DFT results

r²SCAN predicts that the 197Au Mössbauer effect in Sc₂ZrAuN [P4/mmm, no. 123] has a quadrupole splitting (QS) at the Au site of 0.14 mm/s, an EFG tensor eigenvalue Vzz for Au of 1.35 ×10²¹ V/m² and a ηQ(Au) of 0.00.
r²SCAN predicts that InAs covered by a-Sc₀.₈Ta₀.₂O₁.₇ (remark: a learned potential made the glass; this method failed its lab check) has a gate dielectric density of 4.777 g/cm³ and an optical dielectric constant of the insulator of 4.193.
HSE06 with spin–orbit coupling predicts that holes in tin disulfide [R3̄m, no. 166] has a peak relaxation-time-normalized power factor at 300 K of 28 ×10¹⁰ W/(m K² s), a peak relaxation-time-normalized power factor at 600 K of 63 ×10¹⁰ W/(m K² s) and a peak relaxation-time-normalized power factor at 900 K of 87 ×10¹⁰ W/(m K² s).
r²SCAN predicts that Sr₃Pt₂Ga₉ [Immm, no. 71] has an EFG tensor eigenvalue Vzz for Pt of 13.3 ×10²¹ V/m² and a ηQ(Pt) of 0.24.